Within hybrid DFT (HSE06), F on O's site next to a vacancy of Zr in ZrSiO4 (space group I41/amd) (charge 0, spin 1/2, about C1 symmetry, nucleus: O with 1 Si at 1.69 Å and 1 Zr at 2.41 Å, with the most spin) (remark: this charge is never the stable one) is found to have a net p spin on the atom (in its PAW sphere) of 0.704 electrons.
A freestanding 1.16 nm thick membrane with (0001) surface orientation, made of intermetallic Al3Ir (space group P63/mmc, #194) (9 atomic planes, both surfaces truncated at the Al plane 1.32 Å above the next Al/Ir plane) was studied in DFT (r2SCAN) (remark: magnetic here, unlike the bulk, perhaps spuriously), where its relaxed interlayer spacing (layers 1 and 2 from the top) equals 1.172 Å, its relaxed interlayer spacing (layers 2 and 3 from the top) equals 1.386 Å and its relaxed interlayer spacing (layers 3 and 4 from the top) equals 1.224 Å.